[r2SCAN with a full core hole] In2O3 (amorphous), O atom (neighbours In at 2.04 Å (which has 5 O), In at 2.12 Å (6 O), In at 2.13 Å (5 O); 2.6 Å from the defect) at an O vacancy (charge +2; the missing O was bonded to 4 In; nearest metals In at 2.3 Å, In at 2.5 Å, In at 2.5 Å, In at 2.6 Å and In at 3.1 Å), broadening of 1 eV, energy axis shifted so the ZnO peak matches experiment (remark: such values missed their lab check; a learned potential made the glass): onset of the O K-edge absorption (where the cross-section reaches 0.25 Mb) = 531.23 eV, centroid of the O K-edge absorption (over 528 to 548 eV) = 538.35 eV, peak energy of the O K-edge absorption (1st of 3 peaks) = 533.0 eV, peak energy of the O K-edge absorption (2nd of 3 peaks) = 536.7 eV, peak energy of the O K-edge absorption (3rd of 3 peaks) = 545.2 eV
[r2SCAN with a full core hole] amorphous InGaZnO4, O atom (neighbours Ga at 1.86 Å (which has 4 O), Ga at 1.87 Å (4 O), Ga at 2.05 Å (5 O), Zn at 2.17 Å (4 O)), defect-free, quenched sample 7, 1 eV broadening, energy scale calibrated to ZnO's measured peak (remark: such values missed their lab check; a learned potential made the glass): onset of the O K-edge absorption (where the cross-section reaches 0.25 Mb) = 533.11 eV, centroid of the O K-edge absorption (over 528 to 548 eV) = 538.81 eV, peak energy of the O K-edge absorption (the only peak) = 535.6 eV
[r2SCAN with half a core hole] In-Ga-Zn oxide (amorphous, 1:2:1 metal atomic ratio), O atom (neighbours Ga at 1.86 Å (which has 5 O), Zn at 1.91 Å (4 O), In at 2.06 Å (5 O); 2.53 Å from the defect) at an O vacancy (charge +2; the missing O was bonded to 1 In and 2 Ga; nearest metals In at 1.8 Å, Ga at 1.9 Å, Ga at 2.2 Å, Ga at 3.5 Å and Zn at 3.7 Å), broadening of 1 eV, energy axis shifted so the ZnO peak matches experiment (remark: such values missed their lab check; a learned potential made the glass; includes a lasting rearrangement of the glass): onset of the O K-edge absorption (where the cross-section reaches 0.25 Mb) = 531.40 eV, centroid of the O K-edge absorption (over 528 to 548 eV) = 539.24 eV, peak energy of the O K-edge absorption (1st of 6 peaks) = 534.3 eV, peak energy of the O K-edge absorption (2nd of 6 peaks) = 536.5 eV, peak energy of the O K-edge absorption (3rd of 6 peaks) = 538.4 eV, peak energy of the O K-edge absorption (4th of 6 peaks) = 541.4 eV
[r2SCAN with a full core hole] amorphous In-Ga-Zn oxide (In:Ga:Zn = 1:1:4), random O atom, defect-free (remark: such values missed their lab check; a learned potential made the glass): onset of the O K-edge absorption (where the cross-section reaches 0.25 Mb, with 1 eV broadening, calibrated to ZnO's measured peak, mean over the 4 sites where it's bonded to 1 In, 1 Ga and 1 Zn) = 531.83 eV, onset of the O K-edge absorption (where the cross-section reaches 0.25 Mb, with 1 eV broadening, calibrated to ZnO's measured peak, mean over the 4 sites where it's bonded to 1 In and 3 Zn) = 532.05 eV, onset of the O K-edge absorption (where the cross-section reaches 0.25 Mb, with 1 eV broadening, calibrated to ZnO's measured peak, mean over the 4 sites where it's bonded to 4 Zn) = 532.20 eV, centroid of the O K-edge absorption (over 528 to 548 eV, with 1 eV broadening, calibrated to ZnO's measured peak, mean over 32 sites) = 538.55 eV, centroid of the O K-edge absorption (over 528 to 548 eV, with 1 eV broadening, calibrated to ZnO's measured peak, lowest of 32 sites) = 537.55 eV, centroid of the O K-edge absorption (over 528 to 548 eV, with 1 eV broadening, calibrated to ZnO's measured peak, highest of 32 sites) = 539.00 eV
[LAK with a full core hole on r2SCAN geometries] In-Ga-Zn oxide (amorphous, 5:1:6 metal atomic ratio), O atom (neighbours Zn at 1.93 Å (which has 4 O), In at 2.07 Å (5 O), In at 2.12 Å (5 O)), defect-free, melt-quenched sample 4, broadened by 1 eV, energy scale aligned to the experimental peak of ZnO (remark: such values missed their lab check; a learned potential made the glass): onset of the O K-edge absorption (where the cross-section reaches 0.25 Mb) = 531.31 eV, centroid of the O K-edge absorption (over 528 to 548 eV) = 538.35 eV, peak energy of the O K-edge absorption (1st of 3 peaks) = 533.1 eV, peak energy of the O K-edge absorption (2nd of 3 peaks) = 537.5 eV, peak energy of the O K-edge absorption (3rd of 3 peaks) = 546.0 eV
[r2SCAN with a full core hole] amorphous In-Ga-O with In:Ga = 1:1, O atom (neighbours Ga at 1.95 Å (which has 5 O), In at 2.08 Å (5 O), In at 2.27 Å (6 O), In at 2.39 Å (6 O)), defect-free, melt-quenched sample 2, broadened by 1 eV, energy scale aligned to the experimental peak of ZnO (remark: such values missed their lab check; a learned potential made the glass): onset of the O K-edge absorption (where the cross-section reaches 0.25 Mb) = 531.98 eV, centroid of the O K-edge absorption (over 528 to 548 eV) = 538.10 eV, peak energy of the O K-edge absorption (1st of 3 peaks) = 534.7 eV, peak energy of the O K-edge absorption (2nd of 3 peaks) = 537.8 eV, peak energy of the O K-edge absorption (3rd of 3 peaks) = 540.5 eV
[r2SCAN with half a core hole] In-Ga-Zn oxide (amorphous, 4:2:3 metal atomic ratio), O atom (neighbours In at 2.08 Å (which has 4 O), In at 2.09 Å (5 O), In at 2.21 Å (6 O); 2.28 Å from the defect) at an O vacancy (charge +2; the missing O was bonded to 4 In; nearest metals In at 2.3 Å, In at 2.3 Å, In at 2.6 Å, In at 2.6 Å and In at 3.3 Å), broadening of 1 eV, energy axis shifted so the ZnO peak matches experiment (remark: such values missed their lab check; a learned potential made the glass): onset of the O K-edge absorption (where the cross-section reaches 0.25 Mb) = 531.04 eV, centroid of the O K-edge absorption (over 528 to 548 eV) = 538.24 eV, peak energy of the O K-edge absorption (1st of 2 peaks) = 532.7 eV, peak energy of the O K-edge absorption (2nd of 2 peaks) = 538.8 eV
[r2SCAN with a full core hole] In-Ga-Zn oxide (amorphous, 2:1:2 metal atomic ratio), O atom (neighbours Zn at 2.00 Å (which has 4 O), Zn at 2.03 Å (4 O), In at 2.08 Å (4 O), In at 2.20 Å (5 O); 2.93 Å from the defect) at an O vacancy (charge 0; the missing O was bonded to 2 In and 2 Zn; nearest metals Zn at 1.8 Å, In at 1.9 Å, Zn at 2.2 Å, In at 2.5 Å and In at 2.9 Å), broadening of 1 eV, energy axis shifted so the ZnO peak matches experiment (remark: such values missed their lab check; a learned potential made the glass; it may ionize in a larger cell): onset of the O K-edge absorption (where the cross-section reaches 0.25 Mb) = 531.88 eV, centroid of the O K-edge absorption (over 528 to 548 eV) = 538.59 eV, peak energy of the O K-edge absorption (1st of 4 peaks) = 533.3 eV, peak energy of the O K-edge absorption (2nd of 4 peaks) = 535.9 eV, peak energy of the O K-edge absorption (3rd of 4 peaks) = 543.1 eV, peak energy of the O K-edge absorption (4th of 4 peaks) = 547.4 eV
[LAK with a full core hole on r2SCAN geometries] In-Ga-Zn oxide (amorphous, 4:1:1 metal atomic ratio), O atom (neighbours Ga at 1.83 Å (which has 5 O), Zn at 1.94 Å (5 O), Zn at 2.10 Å (5 O), In at 2.17 Å (6 O)), defect-free, melt-quenched sample 2, broadened by 1 eV, energy scale aligned to the experimental peak of ZnO (remark: such values missed their lab check; a learned potential made the glass): onset of the O K-edge absorption (where the cross-section reaches 0.25 Mb) = 532.07 eV, centroid of the O K-edge absorption (over 528 to 548 eV) = 539.17 eV, peak energy of the O K-edge absorption (1st of 3 peaks) = 533.6 eV, peak energy of the O K-edge absorption (2nd of 3 peaks) = 535.7 eV, peak energy of the O K-edge absorption (3rd of 3 peaks) = 542.0 eV
[r2SCAN with half a core hole] In-Ga-Zn oxide (amorphous, 5:1:3 metal atomic ratio), O atom (neighbours In at 2.12 Å (which has 6 O), In at 2.15 Å (5 O), In at 2.27 Å (6 O), In at 2.29 Å (6 O)), defect-free, melt-quenched sample 4, broadened by 1 eV, energy scale aligned to the experimental peak of ZnO (remark: such values missed their lab check; a learned potential made the glass): onset of the O K-edge absorption (where the cross-section reaches 0.25 Mb) = 531.07 eV, centroid of the O K-edge absorption (over 528 to 548 eV) = 538.64 eV, peak energy of the O K-edge absorption (1st of 2 peaks) = 533.3 eV, peak energy of the O K-edge absorption (2nd of 2 peaks) = 540.0 eV
[r2SCAN with half a core hole] Ga2O3 (amorphous), O atom (neighbours Ga at 1.85 Å (which has 4 O), Ga at 1.85 Å (4 O), Ga at 1.93 Å (5 O)), defect-free, melt-quenched sample 3, broadened by 1 eV, energy scale aligned to the experimental peak of ZnO (remark: such values missed their lab check; a learned potential made the glass): onset of the O K-edge absorption (where the cross-section reaches 0.25 Mb) = 533.44 eV, centroid of the O K-edge absorption (over 528 to 548 eV) = 539.57 eV, peak energy of the O K-edge absorption (1st of 4 peaks) = 535.0 eV, peak energy of the O K-edge absorption (2nd of 4 peaks) = 538.7 eV, peak energy of the O K-edge absorption (3rd of 4 peaks) = 539.9 eV, peak energy of the O K-edge absorption (4th of 4 peaks) = 543.2 eV
[r2SCAN with a full core hole] In-Ga-Zn oxide (amorphous, 1:3:2 metal atomic ratio), O atom (neighbours Ga at 1.87 Å (which has 4 O), Ga at 1.87 Å (4 O), Ga at 1.88 Å (4 O)), defect-free, melt-quenched sample 4, broadened by 1 eV, energy scale aligned to the experimental peak of ZnO (remark: such values missed their lab check; a learned potential made the glass): onset of the O K-edge absorption (where the cross-section reaches 0.25 Mb) = 533.22 eV, centroid of the O K-edge absorption (over 528 to 548 eV) = 538.82 eV, peak energy of the O K-edge absorption (1st of 2 peaks) = 535.8 eV, peak energy of the O K-edge absorption (2nd of 2 peaks) = 538.0 eV
[r2SCAN with a full core hole] In-Ga-Zn oxide (amorphous, 3:1:1 metal atomic ratio), O atom (neighbours Zn at 1.98 Å (which has 5 O), Zn at 2.05 Å (5 O), In at 2.08 Å (5 O), In at 2.46 Å (6 O)), defect-free, melt-quenched sample 1, broadened by 1 eV, energy scale aligned to the experimental peak of ZnO (remark: such values missed their lab check; a learned potential made the glass): onset of the O K-edge absorption (where the cross-section reaches 0.25 Mb) = 531.50 eV, centroid of the O K-edge absorption (over 528 to 548 eV) = 538.27 eV, peak energy of the O K-edge absorption (1st of 3 peaks) = 535.2 eV, peak energy of the O K-edge absorption (2nd of 3 peaks) = 538.6 eV, peak energy of the O K-edge absorption (3rd of 3 peaks) = 546.1 eV
[LAK with a full core hole on r2SCAN geometries] amorphous In-Ga-Zn oxide (In:Ga:Zn = 2:1:1), O atom (neighbours Zn at 1.97 Å (which has 4 O), In at 2.06 Å (5 O), In at 2.12 Å (5 O)), defect-free, quenched sample 1, 1 eV broadening, energy scale calibrated to ZnO's measured peak (remark: such values missed their lab check; a learned potential made the glass): onset of the O K-edge absorption (where the cross-section reaches 0.25 Mb) = 531.22 eV, centroid of the O K-edge absorption (over 528 to 548 eV) = 538.00 eV, peak energy of the O K-edge absorption (1st of 4 peaks) = 532.8 eV, peak energy of the O K-edge absorption (2nd of 4 peaks) = 536.9 eV, peak energy of the O K-edge absorption (3rd of 4 peaks) = 539.7 eV, peak energy of the O K-edge absorption (4th of 4 peaks) = 543.8 eV
[LAK with a full core hole on r2SCAN geometries] amorphous In-Ga-O with In:Ga = 3:1, O atom (of a hydroxyl; neighbours In at 2.21 Å (which has 6 O), In at 2.25 Å (6 O), In at 2.41 Å (7 O); H at 0.973 Å; 0.97 Å from the defect) at interstitial H (charge +1; as a hydroxyl; nearest metals In at 2.7 Å, In at 2.8 Å, In at 2.8 Å, Ga at 3.0 Å and In at 3.2 Å), broadening of 1 eV, energy axis shifted so the ZnO peak matches experiment (remark: such values missed their lab check; a learned potential made the glass; includes a lasting rearrangement of the glass): onset of the O K-edge absorption (where the cross-section reaches 0.25 Mb) = 533.55 eV, centroid of the O K-edge absorption (over 528 to 548 eV) = 538.96 eV, peak energy of the O K-edge absorption (1st of 2 peaks) = 535.6 eV, peak energy of the O K-edge absorption (2nd of 2 peaks) = 541.7 eV
[LAK with a full core hole on r2SCAN geometries] amorphous In-Ga-Zn oxide (In:Ga:Zn = 3:1:2), O atom (neighbours Ga at 1.93 Å (which has 5 O), In at 2.13 Å (6 O), In at 2.16 Å (6 O), Zn at 2.31 Å (5 O)), defect-free, quenched sample 1, 1 eV broadening, energy scale calibrated to ZnO's measured peak (remark: such values missed their lab check; a learned potential made the glass): onset of the O K-edge absorption (where the cross-section reaches 0.25 Mb) = 531.95 eV, centroid of the O K-edge absorption (over 528 to 548 eV) = 538.06 eV, peak energy of the O K-edge absorption (1st of 2 peaks) = 534.0 eV, peak energy of the O K-edge absorption (2nd of 2 peaks) = 538.7 eV